Simulation summary

O-doped asymmetric (10 6̄ 4̄ 1)/(8 6̄ 2̄ 9̄) grain boundary (70°) in hcp Ru, lowest-energy configuration found, 3.97 solute atoms/nm² by RPBE (remark: not checked against measurements; the solute changed the boundary's structure; a lower structure may exist) → segregation energy from its most stable site in bulk Ru, mean per solute atom (negative if bound) -2.62 eV